First-principles data

formula & symmetry & case & functional & result & experimental value \\
\hline
Li5Ag3 & Cmmm & - & PBEsol & density of states within about 0.2 eV of the Fermi level 0.348 states/eV per atom & - \\
TaNaO$_2$ & P6$_3$/mmc, hexagonal & - & r2SCAN & hole mass (harmonic mean over directions) 0.667 m_e & - \\
InCoCu2Sn8 & I4/mmm & - & r2SCAN+rVV10 & volume 23.0 Å³ per atom & - \\
Al$_2$ZnTe$_4$ & Fd$\bar{3}$m, cubic & - & HSE06 & computed smallest direct gap 1.396 eV & - \\
Hf2ZrRh & P4/mmm & +0.8% uniaxial strain along [110] & rVV10 & volume 20.3 Å³ per atom & - \\
In$_6$ZrLi & P4/mmm, tetragonal & - & PET-MAD-S 1.6 (machine-learned potential) & bulk modulus 58 GPa & - \\
MoLaN$_3$ & Pmc2$_1$, orthorhombic & - & DD-RSH-CAM+SOC & computed smallest direct gap 2.191 eV & - \\
Mg2SiO4 & Fd-3m & +1% biaxial strain in the (110) plane & PBEsol+D3(BJ) & computed smallest direct gap 4.865 eV & unstrained Mg2SiO4 (forsterite, Pnma): optical gap = 7.5 eV (single crystal, onset of absorption, possibly excitonic, band gap may be higher, optical transmission) \\
InAl$_3$ZnCdO$_8$ & Cm, monoclinic & - & PBEsol & transverse speed of sound in a polycrystal 3.309 km/s; elastic Debye temperature 499.7 K & - \\
SnAgPdBaGe & Imm2, orthorhombic & - & PBEsol & density of states within about 0.2 eV of the Fermi level 0.543 states/eV per atom & - \\
ZnCu$_2$Au & P4/mmm, tetragonal & - & LDA & density of states within about 0.2 eV of the Fermi level 0.306 states/eV per atom; mean Fermi velocity 9.071 10⁵ m/s & - \\
Ca3Al2Te6 & R3 & -3% biaxial strain in the (0001) plane, other dimensions held & PET-OMAD-S (machine-learned potential) & energy relative to the unstrained cell 9.940 meV/atom; mean in-plane stress, positive in tension -1.692 GPa & - \\